Computed values

| Crystal | Symmetry | System | Theory | Remark | Result | experiment |
|---|---|---|---|---|---|---|
| Ti3AlC | No. 221 | - | r2SCAN | - | flat-surface solar absorptance 50 %; plasmonic figure of merit −ε′/ε″ at 633 nm 0.00; spectral reflectance at 633 nm 49 %; daylight transmittance at a film thickness of 10 nm 15 % | - |
| Ca4Ti3O10 | No. 61 | - | r2SCAN | without LO-TO splitting | top zone-centre optical mode 807 1/cm | - |
| RaZnPF | No. 129 | - | r2SCAN | - | V/N 21.6 Å3/atom | - |
| NaCdP | No. 129 | - | r²SCAN+rVV10 | - | calculated Kane parameter Ep for the transition across the lowest direct bandgap 5.00 eV | - |
| Ge2TeBr2 | No. 166 | temperature: 600, doping: 20 | a constant relaxation time in r²SCAN with spin-orbit coupling | - | thermopower at 600 K for electron doping of 10²⁰ cm⁻³ within the constant scattering time approximation -226 μV/K; Seebeck coefficient at 600 K and a hole concentration of 10²⁰ cm⁻³ in the constant relaxation time approximation 178 μV/K | - |
| Al3O3N | R-3m | - | r2SCAN | - | reflectivity at 58.4 nm (TDDFT) 30.8 %; reflectivity at 30.4 nm (TDDFT) 1.09 %; inverse absorption coefficient α⁻¹ at 58.4 nm from time-dependent density functional theory 5.4 nm; inverse absorption coefficient α⁻¹ at 30.4 nm from time-dependent density functional theory 21.7 nm | - |
| Sc3AsO6 | P-3 | - | r²SCAN+D4 | - | static dielectric constant 13.7 | - |
| InGaS2 | No. 2 | - | r²SCAN+rVV10 | - | electron density-of-states effective mass 0.35 mₑ; electron effective mass in the lightest direction 0.22 mₑ; largest principal value of the conduction-band effective mass tensor 0.58 mₑ; energy separation to the next conduction band at the CBM 0.30 eV; valence-band DOS effective mass 1.08 mₑ; mh* along the lightest direction 0.22 mₑ | - |
| rhombohedral barium titanium oxide | No. 160 | - | HSE06+D3 | - | heat of formation -3.35 eV/atom | BaTiO3 (P4mm): formation enthalpy = -1659.8 kJ/mol (298 K) |
| Cs4K2(O2)3 | No. 71 | - | TASK | - | calculated direct–fundamental bandgap difference (TASK) 0.07 eV | - |
| half-Heusler ZrCoBi | - | - | r2SCAN | without LO-TO splitting | top zone-centre optical mode 218 1/cm | - |
| NaAuSe | No. 63 | - | HSE06 | - | calculated band gap 2.46 eV | - |
| Ba5Nb8O18 | No. 123 | - | r2SCAN | - | heat of formation -2.96 eV/atom | - |
| YbNiN | No. 131 | - | r2SCAN | - | V/N 13.9 Å3/atom | - |
| Ca2Tl5N | No. 164 | - | r²SCAN+rVV10, from the Fermi surface | - | average plasma frequency 4.10 eV | - |
| KCd2AlO4 | No. 121 | - | r2SCAN | - | heat of formation -1.96 eV/atom | - |